compound; symmetry; case; theory; remark; r2SCAN dissociative adsorption energy of NH₃ (adjacent fragments) [eV]
LiSr2Ge2; C2/m; (20-1) surface; r2SCAN; on (20−1), N next to Sr, H to Ge; -1.10
(110)-oriented Heusler Co₂TiGe surface; -; -; r2SCAN; on (110), next to Co and Ti; -2.08
(110)-oriented B32 LiGa surface; -; -; r2SCAN; on (110), N next to Li, H to Ga; -0.75
(110)-oriented Co₂CrAl surface; Fm-3m, #225; -; r2SCAN; on (110), next to Co and Cr; -1.61
(112)-oriented Y₂Zn₇Al surface; P4mm, #99; -; r2SCAN; on the ZnAl side of (112), next to Y and Zn; -1.52
Y2ZrN3; I4/mmm; (001) surface; r2SCAN; on (001), N next to Y, H to N; -0.66
ScTiO; P4/nmm; (110) surface; r2SCAN; on (110), next to Sc and Ti; -2.68
(10-12)-oriented CaCe₂P₃ surface; P-3m1, #164; -; r2SCAN; on (10−12), N next to Ce, H to P; 0.06
(111)-oriented CaF2-type cobalt disilicide surface; -; -; r2SCAN; on (111), N next to Co and Si, H to Co; -1.46
(001)-oriented BaZnIn₃ surface; I4mm, #107; -; r2SCAN; on the Ba side of (001), N next to Ba, H to In; -0.30
(110)-oriented half-Heusler MgCuSn surface; -; -; r2SCAN; on (110), N next to Cu and Mg, H to Sn; -0.70
Sc2TiN3; I4/mmm; (001) surface; r2SCAN; on (001), N next to Sc, H to N; 0.01
(102)-oriented MnCuAl₂ surface; P4/mmm, #123; -; r2SCAN; on (102), N next to Al and Cu, H to Al and Mn; -0.77
(112)-oriented Re₂FeGe surface; I-4m2, #119; -; r2SCAN; on (112), N next to Fe and Re, H to Re; -1.26
Ta3Al; Pm-3n; (211) surface; r2SCAN; on (211), N next to Al and Ta, H to Ta; -2.58
(131)-oriented ZrNb₅C₅ surface; Cm, #8; -; r2SCAN; on the second side of (131), next to Nb and Zr; -1.67
ZrMoSi; Pnma; (210) surface; r2SCAN; on (210), next to Mo and Zr; -2.16
HfZrC2; R-3m; (10-14) surface; r2SCAN; on (10−14), N next to Hf, H to C; -0.49
(011)-oriented Li₄Pr₃Sn₄ surface; Immm, #71; -; r2SCAN; on (011), N next to Li and Pr, H to Pr and Sn; -0.82
(110)-oriented HfTi₂P surface; P4₂/n, #86; -; r2SCAN; on (110), next to Hf and Ti; -3.16
FeAlSi; I4mm; (100) surface; r2SCAN; on (100), N next to Al and Si, H to Fe; -1.28
(100)-oriented Sc₃ZrO surface; P4/mmm, #123; -; r2SCAN; on the ScZr side of (100), next to Sc and Zr; -2.66
CaNiIn4; Cmcm; (112) surface; r2SCAN; on (112), N next to Ca and Ni, H to In and Ni; -0.82
(20-1)-oriented V₅Se₄ surface; C2/m, #12; -; r2SCAN; on (20−1), N next to V, H to Se; 1.83
(101)-oriented HfMoSi surface; Pnma, #62; -; r2SCAN; on (101), next to Hf and Mo; -2.72
Sc4Sb3Se; Cmmm; (201) surface; r2SCAN; on (201), next to Sc; 0.20
(10-12)-oriented CoCu₃Ga₆ surface; P3m1, #156; -; r2SCAN; on the first side of (10−12), N next to Co and Ga, H to Co; -0.78
(001)-oriented Li₄MgHg surface; P2₁/m, #11; -; r2SCAN; on (001), N next to Li, H to Li and Mg; -1.75
CaMgGe; Pnma; (101) surface; r2SCAN; on (101), N next to Ca and Mg, H to Ca and Ge; -1.62
(11-24)-oriented CaSmGa surface; P6₃/mmc, #194; -; r2SCAN; on (11−24), N next to Ca and Sm, H to Ga and Sm; -2.14
(011)-oriented Li₄Tb₃Sn₄ surface; Immm, #71; -; r2SCAN; on (011), N next to Li and Tb, H to Sn and Tb; -1.04
(01-12)-oriented Ca₉Sn₃O₂ surface; P-3m1, #164; -; r2SCAN; on (01−12), N next to Ca, H to O; -0.63